Calculated properties

## bare (101̄0) surface of wurtzite ZnO, recoil ejection of Zn from the surface, Zn atom held by 3 Zn-O bonds to the surface, 0.34 Å below the outermost atom, recoil direction 25° from the outward normal with random open azimuth, 1.34 nm² cell, 0 K
DFT (r2SCAN) results
remark: not checked against measurements
energy to remove a neutral Zn atom to infinity without relaxation: 6.45 eV

## amorphous InGaZnO₄ with a surface OH density of 6.9 nm⁻², band of the bend of OH bonded to two Zn (mixed with the twist of SiH2 bonded to two O; the higher in wavenumber of 2 such; one mode per cell) at the reacting site after the step O-H* + O-SiH2(NEt2)* → (O)2SiH2* + HNEt2 (earlier: SiH2(NEt2)2 binds at O-H and loses NEt2 as HNEt2), 1.2 nm² supercell
DFT (PBEsol) results
remark: not checked against measurements; one small patch, and a learned potential made the glass; the product may have lower forms
infrared intensity per cell for polarization perpendicular to the surface: 5.0 km/mol

## gaseous RhCp(NCMe), name: (acetonitrile)(cyclopentadienyl)rhodium
B2GP-PLYP-D3(BJ)//ωB97X-D3(BJ) results
electronic energy difference (triplet minus singlet): 0.70 eV

## vapor-phase oxidative insertion of the acetylacetonate complex Cu(acac) into CH₃CH₂I yielding Cu(C₂H₅)(acac)I, acac: acetylacetonate
r²SCAN-D4//ωB97X-D3(BJ) results
remark: the same calculation in ωB97M-V missed its lab check on activation energies; backside and radical paths weren't searched
Δ‡H at 298 K (singlet PES, referenced to separated reactants): -81.7 kJ/mol

## In at the Σ19(331)[11̄0] STGB in fcc Cu, solute concentration at the boundary of 1 atom/1.11 nm²
DFT (r2SCAN) results
remark: not checked against measurements
segregation energy to the free surface, referenced to a substitutional solute in bulk Cu, most favourable site on either fracture surface (negative favours segregation): -1.31 eV

## Al₃As₄In [P4̄3m], K interstitial (Kᵢ), chemically ordered alloy
DD-RSH-CAM results
nearest-neighbor K-Al distance (charge state +1): 2.77 Å

## AlN, defect pair of a substitutional Hf impurity at the Al site and a substitutional Si impurity at the Al site (HfAl–SiAl), charge -1, spin 1/2, about Cs symmetry, nucleus: Al with 4 N at 1.88 to 1.90 Å, 5.29 Å from the atom with the most spin, mean of 2 alike
DD-PBE0 on HSE06 geometries results
remark: the isotropic part lacks core polarization
a_iso(²⁷Al): 11.8 MHz
b(²⁷Al) = (A∥ − A_iso)/2: 0.71 MHz

## a-In₂O₃, In atom (bonded to 6 O at 2.09 to 2.25 Å), defect-free, melt-quenched sample 7
LAK on r²SCAN geometries results
remark: such values missed their lab check, which had only other elements; a learned potential made the glass
quadrupole coupling constant C_Q of ¹¹⁵In: -116 MHz